Computed values

| Formula | Space group | Case | Method | Result |
|---|---|---|---|---|
| tetragonal Bi₂O₂Te | I4/mmm, No. 139 | - | PBEsol+U | electronic density of states near the Fermi level (within about 0.4 eV) 0.074 states/eV per atom |
| tetragonal MnFeAl₂ (100) | I4̄m2, No. 119 | 3.6 Å film | LDA | electronic density of states near the Fermi level (within about 0.2 eV) 0.594 states/eV per atom; spin polarisation in the vicinity of the Fermi level 33.92 %; largest atomic spin magnetic moment 2.355 μ_B |